Simulation summary

Compound, System, Functional, Result
gaseous AlH3(NMe3), name: trihydrido(trimethylamine)aluminium, ωB97X-D3(BJ), zero-point energy 3.949 eV
gaseous IrO2H2⁺, "singlet, cation of: dihydridodioxoiridium", ωB97X-D3(BJ), zero-point energy 0.609 eV; harmonic frequency of the softest vibrational mode 255 cm^-1; largest harmonic wavenumber 2367 cm^-1